DFT results

| crystal | space group | system | method | remark | result |
|---|---|---|---|---|---|
| the reaction 3 MoO2Cl2(g) + 4 (CH3)2NNH2(g) → MoN(s) + 2 MoOCl3(g) + 4 HCN(g) + 4 CO(g) + 14 H2(g) + 3/2 N2(g) | - | - | RPBE//rev-vdW-DF2 | this method missed its lab check, putting depositions too far uphill | electronic energy of reaction 11.75 eV; Gibbs reaction energy at 200 °C, all gases at 1 bar each -3.83 eV; Gibbs reaction energy at 300 °C, all gases at 1 bar each -6.36 eV; Gibbs reaction energy at 400 °C, all gases at 1 bar each -8.93 eV |
| bare (110)-oriented tungsten surface | - | C atom (bonded to 3 C and Ru) of intact adsorbed (2,4-dimethylpentadienyl)(ethylcyclopentadienyl)ruthenium, coverage 0.88 per nm² | RPBE ΔSCF on r²SCAN+rVV10 geometries | its lab check passed, but had no case like this; partly dissociated, with a bond stretched by over 18%; a charge-transfer final state, so the main line may lie higher | C 1s binding energy (referenced to the Fermi level, calibrated to one measured line) 284.79 eV |
| Ta | Im3̄m | Zn substituting for Ta at a ⟨100⟩ edge dislocation, Burgers vector ⟨100⟩, line along ⟨011⟩, glide plane (011), one defect per 9.3 Å of line | PBEsol | - | nearest-neighbor distance of Zn at the dislocation core 2.63 Å; Löwdin charge on Zn at the dislocation core 1.15 e; distance from the dislocation core center to the most stable site 1.3 Å; excess Voronoi cell volume at its preferred segregation site in the solute-free core -9.6 % |
| TiN(111) terminated by a full monolayer of NH on the next-layer N sites | - | band of the bend of NH bonded to three Ti (9 modes per cell) at the reacting site after the step N-H* + MoO2Cl2 → N-MoO2Cl* + HCl, 0.9 nm² cell | PBEsol | such values missed their lab check in r2SCAN+rVV10; an idealized termination; the product may have lower forms | intensity-weighted average harmonic wavenumber 660 cm⁻¹ |
| adsorbate-free ZrN(100) | - | etch step *NH2 + *NH → *N + NH3(g) (NH3 forming from NH2 and a neighbouring NH; once the site has reacted with 3 HCl), 1.36 nm² cell | r²SCAN+rVV10 | its electronic state is in doubt; the saddle covers only a later part of the step | transition-state Bader charge of the reacting H atom 0.45 e |
| polar orthorhombic (Pca21) Hf0.5Zr0.5O2 with Lu on 6.25% of the cation sites and compensating vacancies on 1.56% of the O sites | - | (111) film at 0% biaxial strain, one quasi-random Hf15Zr15Lu2O63 cell, uniform polarization reversal with the polar and spacer layers swapping roles | LDA | not checked against measurements | polarisation switching barrier 45.2 meV per formula unit; energy of the switched state relative to the initial state, with the dopant sites unchanged 15.5 meV per formula unit; c-axis spontaneous polarization, half the polarization change on switching 51.9 μC/cm² |
| amorphous In-Ga oxide (In:Ga = 1:1) | - | In atom (bonded to 6 O and 1 H; to 6 O without the defect; 2.30 Å from the defect) at interstitial H (charge -1; as H on metal; nearest metals Ga at 1.8 Å, In at 2.1 Å, In at 2.3 Å, In at 3.0 Å and Ga at 3.3 Å) | LAK on r²SCAN geometries | such values missed their lab check, which had only other elements; a learned potential made the glass; usually not the lowest form at this charge | ¹¹⁵In C_Q -192 MHz |
| θ-Al2O3 | C2/m | Mg on Al's site, charge 0, spin 1/2, on the Al site with 6 O at a mean 1.93 Å, about C1 symmetry | DD-PBE0 on HSE06 geometries | HSE06, which gave the structure, may spread the hole too far | integrated spin density summed over all Al sites -0.01 electrons; integrated spin density summed over all Mg sites 0.00 electrons; integrated spin density summed over all O sites 1.02 electrons |
| amorphous mixed oxide of indium, gallium and zinc in the atomic proportions 2:1:2 | - | O atom (bonded to 4 In; 3.75 Å from the defect) at an O vacancy (charge +2; the missing O was bonded to 1 In, 1 Ga and 1 Zn; nearest metals Zn at 2.7 Å, Zn at 2.7 Å, Ga at 2.8 Å, In at 3.1 Å and Ga at 3.6 Å) | r2SCAN | not checked against measurements; a learned potential made the glass; includes a lasting rearrangement of the glass; without the cell's charged background, about 0.2 eV higher per unit of positive charge; with the core hole its sign may differ | initial-state O 1s core-level binding energy shift relative to the O average in the defect-free film 0.16 eV; initial-state contribution to the O 1s binding energy shift, referenced to the same atom with no defect present 0.21 eV |
| monoclinic HfO₂ | P2₁/c | titanium-nitrogen pair (Ti_{Hf}–Nᵢ), net spin 0 μB at charge +3 and 1 μB at charge +2, in a metastable form at charge +2 | HISS | it has rearranged away from the named sites; such values missed their lab check | vertical PL energy, conduction band electron captured by the defect at q = +3 2.00 eV; vertical optical ionization energy, electron to the conduction band, initial charge state +2 4.34 eV |
| gas-phase abstraction from Zn(C₂H₅)₂ by CH₃ to form Zn(C₂H₄)(C₂H₅) and CH₄ | - | - | transition-state theory with Eckart tunneling on ωB97M-V//ωB97X-D3(BJ) | - | log₁₀ of the rate coefficient in cm³ molecule⁻¹ s⁻¹ at 100 °C in the high-pressure limit -18.1; log₁₀ of the rate coefficient in cm³ molecule⁻¹ s⁻¹ at 200 °C in the high-pressure limit -17.1; log₁₀ of the rate coefficient in cm³ molecule⁻¹ s⁻¹ at 300 °C in the high-pressure limit -16.4; log₁₀ of the rate coefficient in cm³ molecule⁻¹ s⁻¹ at 400 °C in the high-pressure limit -15.8 |
| 3C-CSi | F4̄3m | aluminum-boron pair (Al_{Si}–B_{Si}), in its lowest form at each charge | HSE06 | not checked against measurements | relaxation volume of the defect with charge -1, electron chemical potential at the VBM -2.6 Å3; trace of the relaxation volume tensor for q = -1, EF at the CBM -2.2 Å3; minimum dE_f/dε over defect orientations for biaxial tensile strain in the (001) plane, q = -1, EF at the VBM 47 meV/%; biaxial strain coefficient of the defect formation energy ((001) plane, tensile positive), highest value over all orientations, charge state -1, Fermi energy at the valence-band edge 56 meV/%; strain sensitivity of the defect formation energy under [110] uniaxial tensile stress, signed minimum over orientations (q = -1, Fermi level at VBM) 9 meV/%; maximum strain derivative of the defect formation energy over orientations, uniaxial tension along [110], charge state -1, Fermi level at the VBM 50 meV/% |